First-principles data

At the hybrid DFT (HSE06) level, InGa2AlP2As2 (Fmm2) shows a shear modulus (Hill average) of 45.16 GPa, a Young's modulus (Hill average) of 113.0 GPa, an energy of mixing from Ga3AlP2As2 and In3AlP2As2 in the Fmm2 structure of 9.325 meV/atom, a Poisson's ratio (Hill average) of 0.251, a Vickers hardness (empirical estimate) of 6.820 GPa and a longitudinal speed of sound in a polycrystal of 5.507 km/s.
At the SevenNet-0 (machine-learned potential) level, Sn3Ge3S2Te4 (Cm) shows a shear modulus (Hill average) of 10.83 GPa, a Young's modulus (Hill average) of 27.97 GPa and a Poisson's ratio (Hill average) of 0.291.
At the MACE-MPA-0 (machine-learned potential) level, BaNiSi (P4/nmm) shows a shear modulus (Hill average) of 17.17 GPa, a Young's modulus (Hill average) of 42.89 GPa, an elastic constant C11 of 86.41 GPa, an elastic constant C12 of 2.05 GPa, an elastic constant C13 of 16.13 GPa and an elastic constant C33 of 32.72 GPa.
According to MACE-MPA-0 (machine-learned potential), CaRuCoAs2 (I-4m2) has a shear modulus (Hill average) of 29.03 GPa, a Young's modulus (Hill average) of 75.92 GPa, an elastic constant C11 of 160.8 GPa, an elastic constant C12 of 57.45 GPa, an elastic constant C13 of 46.51 GPa and an elastic constant C33 of 57.57 GPa.
According to EAM (force field), Co4Pt3Pd2Ni (P4/mmm) has a shear modulus (Hill average) of 64.05 GPa, a Young's modulus (Hill average) of 174.5 GPa, an elastic constant C11 of 314.4 GPa, an elastic constant C12 of 140.5 GPa, an elastic constant C13 of 188.3 GPa and an elastic constant C33 of 240.5 GPa.
According to EAM (force field), MoPt3Ni3 (P63/m) has a shear modulus (Hill average) of 26.16 GPa, a Young's modulus (Hill average) of 74.93 GPa, an elastic constant C11 of 260.9 GPa, an elastic constant C12 of 209.1 GPa, an elastic constant C13 of 127.2 GPa and an elastic constant C33 of 234.4 GPa.
At the PET-OMat-S (machine-learned potential) level, TiVN (P3m1) shows a shear modulus (Hill average) of 86.85 GPa, a Young's modulus (Hill average) of 226.6 GPa, an elastic constant C11 of 369.6 GPa, an elastic constant C12 of 111.4 GPa, an elastic constant C13 of 101.6 GPa and an elastic constant C33 of 369.4 GPa.
According to PET-OMAD-S+D3(BJ) (machine-learned potential), Ir8Te9S3 (P1) has a shear modulus (Hill average) of 65.08 GPa, a Young's modulus (Hill average) of 171.2 GPa, a highest zone-centre vibration of the computed cell of 342.2 cm⁻¹, an energy of mixing from Ir2S3 and Ir2Te3 in the Pbcn structure of 113.9 meV/atom, a Poisson's ratio (Hill average) of 0.316 and a longitudinal speed of sound in a polycrystal of 4.590 km/s.
According to PET-MAD-S 1.6 (machine-learned potential), InAlS2 (I4/mcm) has a shear modulus (Hill average) of 22.80 GPa, a Young's modulus (Hill average) of 57.33 GPa, an elastic constant C11 of 70.48 GPa, an elastic constant C12 of 27.73 GPa, an elastic constant C13 of 8.95 GPa and an elastic constant C33 of 126.9 GPa.
According to optPBE-vdW, antiperovskite Sr3SnO (Pm-3m) has a shear modulus (Hill average) of 36.85 GPa, a Young's modulus (Hill average) of 87.15 GPa, an elastic constant C11 of 90.98 GPa, an elastic constant C12 of 23.12 GPa, an elastic constant C44 of 38.94 GPa and a Poisson's ratio (Hill average) of 0.182.
According to DFT (r2SCAN), CaSb2O4 (C2/m) (remark: doubtful: it relaxed to a cell whose proportions differ from the given one's by over 8%) has a shear modulus (Hill average) of 22.22 GPa, a Young's modulus (Hill average) of 53.10 GPa, a Poisson's ratio (Hill average) of 0.195, a longitudinal speed of sound in a polycrystal of 3.453 km/s, a transverse speed of sound in a polycrystal of 2.126 km/s and an elastic Debye temperature of 272.8 K.
At the DFT-PBEsol level, Ti5Ru4Ga (P4/mmm) shows a shear modulus (Hill average) of 97.83 GPa, a Young's modulus (Hill average) of 253.0 GPa, an elastic constant C11 of 378.6 GPa, an elastic constant C12 of 118.8 GPa, an elastic constant C13 of 145.7 GPa and an elastic constant C33 of 269.7 GPa.
At the PET-MAD-S 1.6 (machine-learned potential) level, Ba6GaBi2 (P-62m) shows a shear modulus (Hill average) of 12.15 GPa, a Young's modulus (Hill average) of 30.86 GPa, an elastic constant C11 of 38.82 GPa, an elastic constant C12 of 17.24 GPa, an elastic constant C13 of 12.75 GPa and an elastic constant C33 of 38.09 GPa.
At the MACE-MPA-0 (machine-learned potential) level, FeMn2Pd2Ni3 (P2/m) (remark: not the ground state) shows a shear modulus (Hill average) of 69.46 GPa, a Young's modulus (Hill average) of 181.2 GPa, a highest zone-centre vibration of the computed cell of 258.4 cm⁻¹, a Poisson's ratio (Hill average) of 0.304, a longitudinal speed of sound in a polycrystal of 5.308 km/s and a transverse speed of sound in a polycrystal of 2.816 km/s.
According to MACE-MPA-0 (machine-learned potential), Co3Ni2AgAl15 (Cm) has a shear modulus (Hill average) of 39.26 GPa, a Young's modulus (Hill average) of 104.2 GPa, a highest zone-centre vibration of the computed cell of 301.2 cm⁻¹, an energy of mixing from CoNiAl5 and CoAgAl5 in the R3m structure of 12.00 meV/atom, a Poisson's ratio (Hill average) of 0.327 and a longitudinal speed of sound in a polycrystal of 5.889 km/s.
According to PET-OMAD-S (machine-learned potential), Sc2Se2Te (Immm) has a shear modulus (Hill average) of 30.41 GPa, a Young's modulus (Hill average) of 73.46 GPa, a Poisson's ratio (Hill average) of 0.208, a longitudinal speed of sound in a polycrystal of 4.126 km/s, a transverse speed of sound in a polycrystal of 2.506 km/s and an elastic Debye temperature of 279.1 K.
According to rVV10, BaSbSe2F (P21/c) has a shear modulus (Hill average) of 12.91 GPa, a Young's modulus (Hill average) of 33.41 GPa and a Poisson's ratio (Hill average) of 0.294.
At the PET-MAD-S 1.6+D3(BJ) (machine-learned potential) level, ZrSnSe4 (Cmc21) shows a shear modulus (Hill average) of 16.64 GPa, a Young's modulus (Hill average) of 40.47 GPa and a Poisson's ratio (Hill average) of 0.216.
At the PET-OMat-S (machine-learned potential) level, Co4Ga3Ge (P4/mmm) shows a shear modulus (Hill average) of 46.01 GPa, a Young's modulus (Hill average) of 126.0 GPa, an elastic constant C11 of 196.5 GPa, an elastic constant C12 of 142.4 GPa, an elastic constant C13 of 147.3 GPa and an elastic constant C33 of 186.9 GPa.
According to hybrid DFT (HSE06), SrCaPd2P2 (Pmm2) (remark: doubtful: the cell's symmetry or starting geometry may have kept it from a lower structure) has a shear modulus (Hill average) of 33.84 GPa and a Young's modulus (Hill average) of 89.25 GPa.
At the PET-OMat-S (machine-learned potential) level, Mn2ZnC (P63/mmc) shows a shear modulus (Hill average) of 80.92 GPa, a Young's modulus (Hill average) of 205.6 GPa, an elastic constant C11 of 256.6 GPa, an elastic constant C12 of 91.70 GPa, an elastic constant C13 of 102.5 GPa and an elastic constant C33 of 238.5 GPa.
According to DFT-PBEsol, Sr2SiO4 (Fddd) has a shear modulus (Hill average) of 30.78 GPa, a Young's modulus (Hill average) of 82.99 GPa, a Poisson's ratio (Hill average) of 0.348, a longitudinal speed of sound in a polycrystal of 5.570 km/s and a transverse speed of sound in a polycrystal of 2.690 km/s.
According to DFT-PBEsol, K2MnF5 (P4/mmm) (remark: not the ground state) has a shear modulus (Hill average) of 9.34 GPa, a Young's modulus (Hill average) of 24.83 GPa, an elastic constant C11 of 41.77 GPa, an elastic constant C12 of 6.38 GPa, an elastic constant C13 of 12.68 GPa and an elastic constant C44 of 4.37 GPa.
At the SevenNet-l3i5 (machine-learned potential) level, Ti3MoCo2Si3 (Amm2) shows a shear modulus (Hill average) of 57.13 GPa, a Young's modulus (Hill average) of 155.2 GPa, a Poisson's ratio (Hill average) of 0.358, a longitudinal speed of sound in a polycrystal of 6.590 km/s, a transverse speed of sound in a polycrystal of 3.099 km/s and an elastic Debye temperature of 434.0 K.